Calculated properties

## Mo(PhEt) adsorbed on Mo(110) precovered with 8.0 O per nm², 1.12 nm² cell, PhEt: ethylbenzene
RPBE//rev-vdW-DF2 results
remark: the same calculation in rev-vdW-DF2 missed its lab check on clean surfaces; it binds differently on the clean surface
ΔE$_{ads}$ relative to the clean surface (positive = weaker adsorption): 0.49 eV

## PF$_3$ on Ru(0001) with 5.7 preadsorbed CO per nm², cell cross-section 1.59 nm^2
rev-vdW-DF2 results
remark: this method missed its lab check on clean surfaces; the clean surface's cell may differ in width
ΔE$_{ads}$ relative to the clean surface (positive = weaker adsorption): 0.11 eV